Simulation summary

solid Mn(hmds)2(thf)2, molecular crystal, space group P21/c, 4 formula units per primitive cell by r2SCAN+rVV10//rev-vdW-DF2 (remark: the same calculation in rev-vdW-DF2 missed its lab check on differences between like compounds) -> vibrationless sublimation energy Δ_subE at 0 K 154.5 kJ mol⁻¹, ΔH_sub(298 K) estimated as ΔE_static − 2RT 149.5 kJ mol⁻¹
amorphous SiO2 containing one OH for every six silicon atoms (simulated as Si36O75H6), one NH3 molecule, at one cell's bottleneck, in a ring of 11 Si and 11 O atoms, centred 2.21 Å from the nearest atom of the undisturbed glass, closest contact H to O 2.02 Å by r2SCAN+rVV10 (remark: the glass is a bond-switching model; a lower path may be missing) -> hop length 1.7 Å, largest shift in position of a glass atom from before to after the hop 1.4 Å, diffusion barrier of that individual hop from its less stable site, with coarser settings 0.01 eV, saddle-point energy of that single hop relative to its lower-energy endpoint (lower-precision settings) 0.69 eV
α-cristobalite SiO2(101) surface with 4.9 single silanol groups/nm², reaction O-Si(OMe)3* + H2O → O-Si(OH)(OMe)2* + MeOH (co-reactant's ligand exchange; following O-H* + Si(OMe)4 → O-Si(OMe)3* + MeOH; the grafted Si is bonded to one O of the surface), computational cell spanning 1.63 nm^2 by HSE06-D3(BJ)//r2SCAN+rVV10 with a ωB97M-V cluster correction (remark: r2SCAN+rVV10 missed its lab check on barriers; a higher saddle may lie on the way) -> ΔE‡ relative to the adsorbed reactants 1.42 eV, barrier height measured from the separated reactants 0.67 eV, E(TS) − E(adsorbed products) 1.09 eV
wet-etch reaction in which liquid water breaks the Si-Si bond of silicon modeled as a SiF3-SiH2OH cluster, extra explicit H2O: 3, medium: pure water, mechanism: associative by ωB97M-V/SMD//B3LYP-D4 (remark: this method missed its lab check) -> maximum Gibbs energy rise from the reactants or any minimum to a later transition state at 25 °C 83.5 kJ mol⁻¹, log10(k_Eyring/s⁻¹) per bond at 25 °C in pure water -1.8
H-saturated Ge(111) (one H bonded to each top Ge atom) after 3.2 H per nm² has been adsorbed, removal of one surface atom as GeH3(g), in-plane supercell area: 1.25 nm2 by RPBE//r2SCAN+rVV10 (remark: not checked against measurements; a rebuilt layer, which a real surface needn't reach; an upper bound) -> removal energy at the easiest site found, with any ligands taken from the surface 2.03 eV
aqueous reaction Zr(OSiH3)2(OH)-OSiH3 + H3PO4 (Zr–O cleavage, Zr silicate cluster model), 1 M etchant, 3 more waters treated explicitly, bond from the metal to the incoming group forms first by PBE0-D3(BJ)/SMD//B3LYP-D4 (remark: this method missed its lab check; the change with temperature is unreliable; the metal has fewer neighbors than in many solids, so may react far more easily than its film; the metal may hold too few waters; ωB97M-V's barriers on metals are below measured ones; forms with a further bridge, which can be much lower, were left out) -> log10 of the Eyring rate constant per bond (s⁻¹) at 80 °C and 1 M etchant 4.1, log10 of the Eyring rate constant per bond (s⁻¹) at 160 °C and 1 M etchant 5.8
hydroxylated monoclinic ZrO2(-111), with 4.5 bridging OH per nm², N atom (bonded to 2 H and N, and to Zr of the surface) of intact adsorbed N2H4, coverage 0.75 per nm² by HSE06 ΔSCF on r2SCAN+rVV10 geometries (remark: its lab check passed, but had no case like this) -> N 1s binding energy (referenced to the vacuum level of the adsorbate-free surface, calibrated to one measured line) 405.56 eV
SiH2Cl2* → SiH2Cl* + Cl* over Si-terminated Mo3Si(110) in the presence of 3.7 N(CH3)2 per nm², periodic surface cell of 1.35 square nanometres by optB88-vdW//rev-vdW-DF2 (remark: not checked against measurements; the layer rearranges into a higher form than its reference, and a lower one may exist; the search may have missed a lower arrangement of the layer) -> reaction energy E_rxn, non-interacting separate adsorbates -0.05 eV
P_C–H complex near the SiO2/4H-SiC(11-20) interface, depth 2.1 Å in 4H-SiC, interface 1 by HISS (remark: one site in one model; one charge is only metastable; the same calculation in HSE06 missed its lab check) -> ε(0/-1) − E_VBM, 4H-SiC 4.49 eV, ε(0/-2) − E_VBM, 4H-SiC 3.90 eV
near-interface V_O–N defect in an a-Al2O3/ML MoS2 stack, 1.5 Å into the a-Al2O3 from interface 1 by r2SCAN+rVV10 (remark: one site in one model; includes a wider rearrangement of the stack; its depth differs with its charge; not checked against measurements) -> binding energy with respect to atomic N (positive = exothermic binding), q = +1 → +1 4.86 eV
clean (111) surface of aluminum, band of the symmetric Al-N stretch of N bonded to two Al and two C (mixed with the motion of the slab's own bonds; one mode per cell) at the reacting site after the step SiMe3* → SiMe2* + Me* (earlier: SiMe3(NMe2) dissociates at its bond to NMe2), slab model with a cell area of 1.1 nm² by r2SCAN+rVV10 (remark: such values missed their lab check in r2SCAN+rVV10; the product may have lower forms) -> harmonic frequency 349 1/cm, harmonic wavenumber with deuterium substituted for hydrogen 317 1/cm
aminated monoclinic HfO2(001), with 3.8 bridging NH2 and 3.8 bridging OH per nm², Cl atom (bonded to Hf of the surface; accepting an H bond from N, accepting an H bond from O) of reacted HCl (split into Cl (on Hf) and H (on O)), coverage 0.95 per nm² by PBEsol ΔSCF on r2SCAN+rVV10 geometries (remark: not checked against measurements; the surface is metastable, as it has a lower form; other products may be lower) -> Cl 2p3/2 binding energy shift relative to Cl bonded to H in gas-phase HCl -5.04 eV
amorphous form of In2O3, O atom (bonded to 3 In at 2.06 to 2.14 Å) (the lower in coupling of 2 such), quenched sample no. 6, free of defects by r2SCAN with semicore states (remark: such values missed their lab check; a learned potential made the glass) -> NQCC C_Q for ¹⁷O 4.02 MHz
bulk solid phase of BaF2 in Fm-3m, etch reaction BaF2(s) + NH3(g) → BaF2(NH3)(g) by ωB97M-V//r2SCAN+rVV10 (remark: only r2SCAN+rVV10 has a lab check's verdict) -> ΔE_rxn per atom removed (overall reaction) 3.44 eV
sapphire (Al2O3), Ga dopant on an Al site adjacent to a Zn dopant on an Al site (GaAl–ZnAl), charge 0, spin 1/2, about C1 symmetry, nucleus: Al with 6 O at 1.85 to 1.96 Å, 1.92 Å from the atom with the most spin by DD-PBE0 on HSE06 geometries (remark: HSE06, which gave the structure, may spread the hole too far) -> ²⁷Al quadrupolar coupling constant 4.13 MHz, spin density integrated over the atom's Voronoi cell -0.005 electrons
wurtzite GaN in P63mc, Be on Ga's site next to interstitial Be, charge +1, Cs symmetry, local vibrational mode: the highest of 10, shared by the defect's Be and Be by HSE06 at r2SCAN's lattice -> harmonic vibrational frequency 1063 1/cm